First-principles data

With HSE06, we obtain for a Mg–vacancy defect pair (MgAl–VN) in wurtzite aluminium nitride (P6<sub>3</sub>mc) (charge +1, spin 1/2, about Cs symmetry, nucleus: Al with 4 N at 1.84 to 1.90 Å, 3.16 Å from the atom with the most spin) (remark: the isotropic part lacks core polarization) a smallest-magnitude principal value of the ²⁷Al hyperfine tensor of 5.68 MHz, an intermediate-magnitude principal value of the ²⁷Al hyperfine tensor of 5.70 MHz and a principal ²⁷Al hyperfine coupling of largest magnitude of 6.77 MHz.
Calculations on Ga on Al's site next to a vacancy of Al in alpha-Al2O3 (R-3c) (charge 0, spin 3/2, about C1 symmetry, nucleus: Al with 6 O at 1.82 to 1.98 Å, 4.69 Å from the atom with the most spin, mean of 2 alike) with HSE06 (remark: a state with opposed spins is lower; the ground state is unsure; the isotropic part lacks core polarization) yield a smallest-magnitude principal value of the ²⁷Al hyperfine tensor of -7.32 MHz, an intermediate-magnitude principal value of the ²⁷Al hyperfine tensor of -8.69 MHz and a principal ²⁷Al hyperfine coupling of largest magnitude of -8.86 MHz.